Simulation summary

| compound | symmetry | case | functional | mean Co–neighbor distance (12 nearest neighbors) [Å] |
|---|---|---|---|---|
| Ni3Co3Ir4 | Pmmn | 2 + 2 superlattice | DFT-PBEsol | 2.557 |